r²SCAN+U shifted to the HSE06 gap gives triclinic (VO)3(AsO4)2·2H2O (P-1, #2) a direct optical absorption onset E_onset at 1 μm⁻¹ of 3.11 eV, a calculated offset of the absorption onset above the band gap of 0.31 eV, a direct optical absorption onset E_onset at 10 μm⁻¹ of 3.30 eV, an optical absorption coefficient for vertical transitions at a wavelength of 589 nm of 0.00 per μm and an ideal solar conversion efficiency of a 0.5 micron thick PV cell without phonon-assisted absorption of 4.2 %.